At the HSE06+rVV10 on r2SCAN+rVV10 geometries level, single Pt atom on S-deficient freestanding monolayer 1H-MoS<sub>2</sub>, one S atom removed from the top surface (adsorbed from above, 80-atom sheet supercell) shows an absolute HOMO level on the vacuum scale, atom side of -6.31 eV and a bottom empty electronic level, measured from the vacuum level on the side where the atom sits of -4.29 eV.